Relaxed structures from a DFT study of the reaction SiH4* → SiH3* + H* on Ru/Si-terminated CsCl-type RuSi(110) precovered with 8.2 Cl per nm²

They can include metastable forms and reference structures, such as a clean host or a free molecule. Learned potentials proposed many of the starting structures, and made any amorphous part.

A slab (Cl8Ru32Si32), relaxed in rev-vdW-DF2 with the first 32 atoms held:
72
Lattice="10.1525 0 0 -3.3842 9.5719 0 0 0 22.5" pbc="T T F"
Ru 0.846 1.196 6
Si 3.384 1.196 6
Ru 5.922 1.196 6
Si 8.46 1.196 6
Si 0 3.59 6
Ru 2.538 3.59 6
Si 5.076 3.59 6
Ru 7.614 3.59 6
Ru -0.846 5.982 6
Si 1.692 5.982 6
Ru 4.23 5.982 6
Si 6.768 5.982 6
Si -1.692 8.375 6
Ru 0.846 8.375 6
Si 3.384 8.375 6
Ru 5.922 8.375 6
Si 0 0 8.072
Ru 2.538 0 8.072
Si 5.076 0 8.072
Ru 7.614 0 8.072
Ru -0.846 2.393 8.072
Si 1.692 2.393 8.072
Ru 4.23 2.393 8.072
Si 6.768 2.393 8.072
Si -1.692 4.786 8.072
Ru 0.846 4.786 8.072
Si 3.384 4.786 8.072
Ru 5.922 4.786 8.072
Ru -2.538 7.179 8.072
Si 0 7.179 8.072
Ru 2.538 7.179 8.072
Si 5.076 7.179 8.072
Ru 0.853 1.246 10.039
Ru 7.574 3.578 10.034
Ru -0.835 6.008 10.033
Ru 5.942 8.344 10.035
Ru 5.952 1.179 10.095
Ru 2.533 3.626 10.105
Ru 4.263 5.966 10.071
Ru 0.842 8.383 10.091
Si 3.357 1.166 10.171
Si 8.508 1.208 10.212
Si 5.065 3.57 10.178
Si -0.065 3.653 10.22
Si 6.8 5.944 10.245
Si 1.681 5.998 10.174
Si -1.736 8.358 10.221
Si 3.442 8.38 10.167
Si 1.633 2.339 12.112
Ru 4.217 2.315 12.094
Ru 0.837 4.874 12.137
Ru 2.559 7.247 12.092
Ru 4.417 9.549 12.108
Si 1.685 9.558 12.106
Ru 9.238 2.517 12.155
Ru 5.825 4.716 12.21
Ru -2.483 7.057 12.192
Ru -1.024 9.57 12.156
Si 3.341 4.742 12.288
Si 5.075 7.167 12.348
Si 6.78 2.374 12.358
Si 0 7.195 12.409
Si -1.611 4.82 12.929
Si 6.765 9.542 12.982
Cl 2.178 4.357 14.248
Cl 6.659 1.176 14.275
Cl 3.731 7.278 14.305
Cl 0.001 8.583 14.311
Cl -0.224 1.638 14.476
Cl 5.525 4.421 14.533
Cl 7.018 7.918 14.526
Cl -1.381 4.863 15.016
